Calculated properties

We ran TASK on half-Heusler TaRuSb and found that its calculated minimum vertical band gap is 2.365 eV.